DFT results

DD-r2SCANH run on Sn2CN2O (space group Pccn, No. 56), Br_{O} center, on 1 of 8 sublattice sites finished: theoretical gap between filled and empty levels = 1.411 eV, net spin moment of the cell = 1 μB, largest spin moment on one atom = 0.072 μB
DFT (r2SCAN) run on Mg3Y3CuZn2(10-10) slab (space group P-62m, No. 189), 19.2 Å thick layer finished: theoretical band gap = 0.00 eV
DFT (r2SCAN) run on Ca2NbNi3As4 (space group C222, No. 21), Pb_{As} center (site 3 of 3), on 1 of 12 sublattice sites finished: lattice constant a = 5.865 Å, lattice constant b = 5.904 Å, lattice constant c = 10.22 Å, mean distance from the doped site to its 5 nearest neighbours = 2.738 Å, change in volume per atom = 2.698 %
rev-vdW-DF2 run on NbPo2H (space group R3m) finished: elastic constant C13 = 12.96 GPa, elastic constant C33 = 44.26 GPa, elastic constant C44 = 11.06 GPa, Poisson's ratio (Hill average) = 0.267
HSE12s run on Co4Ni(010) slab (space group Immm, No. 71), 3.5 Å thick layer (remark: doubtful: it includes the strain energy of another functional's geometry) finished: surface energy = 1.42 J/m²
hybrid DFT (HSE06) run on Sr2NiPdIn2 (space group Pmn2_1, No. 31) finished: density of states within about 0.4 eV of the Fermi level = 0.424 states/eV per atom
hybrid DFT (HSE06) run on Ba2SrCaSe3S (space group P1, No. 1) finished: volume = 31.5 Å³ per atom
DFT (r2SCAN) run on ScPd4Au3(100) slab (space group I4/mmm, No. 139), 10.2 Å thick layer finished: work function = 4.75 eV
rMS-RPBEl run on V7Rh (space group I4/mmm) (remark: doubtful: it includes the strain energy of another functional's geometry) finished: energy of formation = -0.22 eV per atom
DFT (r2SCAN) run on Ba2La2CoTe2O12 (space group R-3), neutral Co-on-La antisite, 38-atom cell finished: mean outward shift of the defect site's first shell of neighbours = -0.031 Å, largest shift of a host atom = 0.217 Å
HISS run on MnSe2O5(001) slab (space group C2/c, No. 15), 5.1 Å thick layer finished: net moment = 0.62 μB per atom
TM run on InSb2Se, neutral Se_{In} center in a sheet, supercell of 36 atoms finished: density of states within about 0.4 eV of the Fermi level = 0.385 states/eV per atom
DFT-PBEsol run on Fr2Zn2Te3 (space group C2/m), (010) surface, 6.7 Å film (remark: doubtful: the cell's symmetry or starting geometry may have kept it from a lower structure) finished: electron affinity = 2.60 eV
SCAN+rVV10 run on InGaTe3(010) slab (space group Cc, No. 9), 6.4 Å thick layer finished: ionization potential = 5.50 eV
hybrid DFT (HSE06) run on IrRh2CoAl4 (space group R-3m, No. 166) finished: theoretical band gap = 0.00 eV
PET-OMAD-S (machine-learned potential) run on Cu3P (space group P63cm), Sb substituting for P, 1 in 6 finished: substitution energy = 1.14 eV